DFT results

r2SCAN+rVV10 gives a surface Si atom (bonded to 3 Si, and to C of the adsorbate; 1.5 Å below the adsorbate-free surface's top heavy atom) beside reacted InMe3 (split into C2H6FIn (with F from the slab, with no bond to the surface) and CH3 (on Si)) on F-terminated Si(100)-(2×1) (one F per dimer atom) (θ = 0.85 nm⁻²) (remark: other products may be lower) a d_min(Si–Si) of 2.35 Å, a longest Si-Si bond distance of 2.40 Å and a distance from surface Si to the bonded C atom of the adsorbate of 1.88 Å.